Compound; System; Method; Remark; Result
Y,F-codoped t-HfO2 (P42/nmc) with 12.5% Y on the cation sublattice and 6.25% F on the anion sublattice; unstressed, disorder represented by a single Hf28Y4O60F4 quasirandom cell; HSE06; "not checked against measurements; the tetragonal cell is distorted, and is tetragonal only on average"; calculated band gap (counting any defect levels) 6.0 eV
wurtzite Al0.67Sc0.33N with Y on 16.7% of the cation sites; (0001) film at +2% biaxial strain, one quasi-random Al24Sc16Y8N48 cell; PBEsol; the same calculation in HSE06 missed its lab check; calculated band gap (counting any defect levels) 2.0 eV
sphalerite-structure AlN:(Mg,Zr) with 4.17 at.% Mg and 4.17 at.% Zr relative to all cations; unstressed, disorder represented by a single Al44Mg2Zr2N48 quasirandom cell; HSE06 on r2SCAN+rVV10 geometries; this method missed its lab check; calculated band gap (counting any defect levels) 3.4 eV
polar Pca2₁ phase of Hf0.5Zr0.5O2 with 6.25 cat.% Si; on a (111) polar-phase template at -2% epitaxial strain, in its own energetically favored orientation, one Hf15Zr15Si2O64 quasirandom configuration; HSE06 on r2SCAN+rVV10 geometries; not checked against measurements; calculated band gap (counting any defect levels) 5.7 eV
Hf0.5Zr0.5O2 + 6.25 at.% Ga (cation basis), orthorhombic Pbca, antipolar, with 1.56% of O sites empty to balance the dopant charge; on a (111) polar-phase template at 0% epitaxial strain, in its own energetically favored orientation, one Hf15Zr15Ga2O63 quasirandom configuration; HSE06 on r2SCAN+rVV10 geometries; not checked against measurements; calculated band gap (counting any defect levels) 5.3 eV
Hf0.5Zr0.5O2:B (Pca2₁, 6.25% cation-site substitution, 1.56% of O sites vacant for charge balance); 0 GPa, one Hf15Zr15B2O63 quasirandom supercell, lowest of the unconstrained ferroelectric switching paths found, 32 formula units; HSE06 on r2SCAN+rVV10 geometries; -; calculated band gap (at the transition state) 5.4 eV
GaN (wurtzite), Y content 33.3% of cation sites; (0001) thin film, -3% epitaxial strain, one Ga32Y16N48 SQS supercell, lowest unconstrained path found for ferroelectric switching of 48 f.u.; HSE06 on r2SCAN+rVV10 geometries; -; calculated band gap (at the transition state) 3.1 eV
rock-salt MgO with 2 Be for Mg in 16 formula units; one quasi-random cell, (111) film at +2% biaxial strain, space group P1; HSE06 on r2SCAN+rVV10 geometries; not checked against measurements; calculated band gap 6.1 eV
zincblende Ga0.75Sc0.25N with 12.5% La cation substitution; unstressed, disorder represented by a single Ga30Sc12La6N48 quasirandom cell; HSE06 on r2SCAN+rVV10 geometries; this method missed its lab check; calculated band gap (counting any defect levels) 2.8 eV
Gd-Ta co-doped m-ZrO2 (P21/c), 6.25 cat% Gd and 6.25 cat% Ta; unstressed, disorder represented by a single Zr28Gd2Ta2O64 quasirandom cell; HSE06; "not checked against measurements; 4f levels left out"; calculated band gap (counting any defect levels) 5.2 eV
4-layer stack of H-MoTe2 in AbA BcB AbA BcB stacking; stacking listed bottom to top, anions in uppercase; HSE06 on r2SCAN+rVV10 geometries; not checked against measurements; calculated band gap 1.4 eV
polar o-Hf0.5Zr0.5O2 co-doped on the cation sublattice with Al (3.12%) and Ta (3.12%); unstressed, disorder represented by a single Hf15Zr15AlTaO64 quasirandom cell; HSE06 on r2SCAN+rVV10 geometries; not checked against measurements; calculated band gap (counting any defect levels) 5.3 eV